With r²SCAN+U, we obtain for NiW₃(PO₄)₆ in P1 an average electron effective mass of 5.00 m_0. With r²SCAN+U, we obtain for MgMoF6 in R-3 an average electron effective mass of 35.00 m_0. With r²SCAN+rVV10, we obtain for CsSrZnCl₅ in C2/c an average electron effective mass of 0.48 m_0. With DFT-r2SCAN, we obtain for barite-type lead chromate an average electron effective mass of 1.20 m_0. Calculations on Cs₂RuTe₃O₁₂ in R-3m with DFT-r2SCAN yield an average electron effective mass of 4.40 m_0. Calculations on RbScIn₂Br₆ in R-3 with r²SCAN+rVV10 yield an average electron effective mass of 3.70 m_0. With DFT-r2SCAN, we obtain for Y₅Pa₂O₁₂ in C2/m an average electron effective mass of 12.00 m_0. With r²SCAN+U+rVV10, we obtain for RbVSbI₆ in P312 an average electron effective mass of 1.30 m_0.